Computed values

[DFT-PBE] Sn2S3Te (P3m1): electronic density of states near the Fermi level (within about 0.2 eV) = 0.248 states/eV per atom
[DFT-PBEsol] Ti3VO8 (C222, no. 21): a-axis lattice constant = 5.331 angstrom, b = 9.465 angstrom, c-axis length = 5.333 angstrom, density ρ = 3.981 g/cc, average nearest-neighbour interatomic distance = 1.919 angstrom, min. V–1NN distance = 1.903 angstrom